First-principles data

the intermediate in the aqueous cleavage of the Si-N bond of Si(NH2)3-N(CH3)2 (a cluster model of SiCN) by HF2⁻, 3 further explicit waters, etchant at 1 mol/L, associative path; at this point: adduct / ωB97M-V/SMD//B3LYP-D4 / Si-N Wiberg bond order (bond to the leaving group) 0.38 / intrinsic atomic orbital charge on the central Si 1.75 e / intrinsic atomic orbital charge on the leaving N -0.49 e / Si-F Wiberg bond order (new bond) 0.47
Cu [Fm-3m], Cu vacancy / PBEsol (remark: the same calculation in r2SCAN missed its lab check on diffusion in compounds, but not in pure metals) / migration barrier 0.82 eV / activation energy of diffusion, formation plus migration 2.07 eV
bare TiN(100) versus amorphous Si3N4 with 4.3 NH2 and 4.3 NH per nm², initial uptake of RuO4 after the inhibitor butanethiol (100 Pa; a full layer wherever it stays), precursor at 10 Pa / transition-state theory on rev-vdW-DF2//r2SCAN+rVV10 (no better than guessing on published processes) (remark: this method missed its lab check on sticking probabilities; first steps on ideal surfaces, not a film's selectivity; one patch of a glass that a learned potential made; the limits are for a further step that takes 1 s or no time; the slab has a lower form; this approach missed its lab check on selectivity; uptake on TiN(100) is rough) / lower limit of log10 of the uptake rate on TiN(100) over that on Si3N4 (350 °C) -3.4 / upper limit of log10 of the uptake rate on TiN(100) over that on Si3N4 (350 °C) -1.1
Ti substituting for Al at the Σ5 (310)[001] symmetric tilt grain boundary in L12 Al3Sc, 1.89 solute atoms per nm² / LDA + Landauer transport (remark: the same calculation in r2SCAN missed its lab check on pure metals' clean boundaries; what a magnetic solute adds depends strongly on the functional; the functionals differ on the solute's moment; may not be converged; its magnetic state is unsure) / specific resistance added to the clean boundary's 0.090 fΩ m² / specific resistance 1.86 fΩ m² / mean electron reflection probability 51.9 % / Landauer conductance per area 0.2788 ×10¹⁵ S/m²
Sm-doped monoclinic Hf0.5Zr0.5O2 (P21/c) with Sm on 12.5% of cation sites and charge-compensating vacancies on 3.12% of O sites, zero external stress, random alloy modelled by one Hf14Zr14Sm4O62 SQS / r2SCAN+rVV10 / mean static permittivity (at fixed strain) 18.6 / lowest principal static permittivity (at fixed strain) 15.9 / middle principal static permittivity (at fixed strain) 19.2 / highest principal static permittivity (at fixed strain) 20.7
hydroxylated (-111) surface of monoclinic HfO2 with 2.3 terminal and 2.3 bridging OH groups per nm², surface Hf atom (bonded to 6 O, and to S of the adsorbate; 1.8 Å below the adsorbate-free surface's top heavy atom) beside intact adsorbed BuSH, surface concentration Γ = 0.76 nm⁻² / r2SCAN on r2SCAN+rVV10 geometries / Bader charge of Hf (ground state) 2.62 e / Bader charge of Hf (with the core hole, counting its charge) 2.73 e
polar orthorhombic (Pca21) Hf0.5Zr0.5O2, clamped to the polar phase's (111) plane at -2% biaxial strain, in its own lowest orientation, one quasi-random Hf16Zr16O64 cell / r2SCAN+rVV10 / effective coordination number of Hf 6.8 / mean bond length of Hf 2.119 Å / effective coordination number of Zr 6.8 / mean bond length of Zr 2.131 Å / effective coordination number of O 3.4 / mean bond length of O 2.123 Å
bulk PbTiO3 crystal with tetragonal P4mm symmetry, at -2% biaxial strain in its (001) plane / HSE06 on r2SCAN+rVV10 geometries (remark: not checked against measurements) / calculated band gap 3.00 eV
SiHCH3 adsorbate on the Si termination of hexagonal MoSi2(10-11) / rev-vdW-DF2 (remark: this method missed its lab check) / formation energy (against CH4(g), SiH4(g) and H2(g)) -0.69 eV
a-TiO2 slab with 4.1 surface OH per nm², inhibitor layer of trimethoxy(propyl)silane (bound by Si(nPr)(OMe)3 + H* → SiC5H13O2* + CH4O), lateral cell area 1.46 nm², 0.7 molecules per square nanometre / r2SCAN+rVV10 (remark: one patch of a glass that a learned potential made; sensitive to the site) / mean length of the Si-O bonds to the surface 1.61 Å / mean length of the O-Ti bonds to the surface 2.23 Å / mean Bader charge of a molecule's largest adsorbed fragment 0.90 e / change in the cell's dipole moment from the uninhibited surface (positive if its positive end points outward) 0.38 e Å
gas-phase reaction HfCpCl3 + SiF(OSiH3)3 → HfCpCl2F + SiCl(OSiH3)3, second reactant: a molecular model of a fluoride; surface modeled: silica / PW6B95-D3(BJ)//ωB97X-D3(BJ) (remark: not checked against measurements; the saddle lies below the separated products; another of the model's groups binds in the highest saddle, which may lie too low) / activation enthalpy at 298 K (from separated reactants, singlet path) 35.5 kJ/mol
gas-phase ion-pair formation e⁻ + i-C4H10 → tBu⁺ + H⁻ + e⁻, parent molecule: isobutane / r2SCAN-D4//ωB97X-D3(BJ) (remark: not checked against measurements) / thermochemical threshold energy at 0 K 9.88 eV
gas-phase reaction C6H5NH2 + Si(OH)(OSiH3)3 → H2O + Si(OSiH3)3(NHC6H5), second reactant: a molecular model of a lone silanol; surface modeled: silica / transition-state theory with Eckart tunneling on ωB97M-V//ωB97X-D3(BJ) (remark: not checked against measurements) / log10 of the reaction probability per collision (100 °C, high-pressure limit) -23.8 / log10 of the reaction probability per collision (200 °C, high-pressure limit) -20.6 / log10 of the reaction probability per collision (300 °C, high-pressure limit) -18.5 / log10 of the reaction probability per collision (400 °C, high-pressure limit) -17.0
hydroxylated (0001) surface of hexagonal La2O3 with 10.0 OH groups per nm², reaction O-H* + AlCl3 → O-AlCl2* + HCl (first ligand exchange), surface cell area 1.20 nm² / r2SCAN+rVV10 (remark: not checked against measurements) / adsorption energy before reaction (negative if bound) -3.57 eV / reaction energy (from the separated reactants to the separated products) -2.43 eV / reaction energy (from the separated reactants to the adsorbed products, before desorption) -2.91 eV / desorption energy of the gaseous product 0.49 eV
bare Rh(111), surface Rh atom (bonded to H and 9 Rh; level with the adsorbate-free surface's top heavy atom; one of 6 alike) beside reacted SiH3Cl (split into ClSi (on Rh) and 3 × H (on Rh)), coverage 1.01 per nm² / RPBE ΔSCF on r2SCAN+rVV10 geometries (remark: its lab check passed, but had no case like this; other products may be lower) / core-level Rh 3d5/2 binding energy (from the Fermi level, calibrated to one measured line) 306.83 eV / core-level Rh 3d5/2 binding-energy shift (relative to the substrate's own line) -0.39 eV
*CH3CHC(CH)CHCHCH → *CHCHCHCCH + *CH3CH on the Si-terminated (111) facet of CoSi2 / rev-vdW-DF2 / C-C distance in the transition state (breaking bond) 2.05 Å / magnitude of the transition state's imaginary frequency (rigid slab) 241 cm-1 / net Bader charge on the adsorbate in the transition state -2.53 e / zero-point correction to the forward barrier -0.07 eV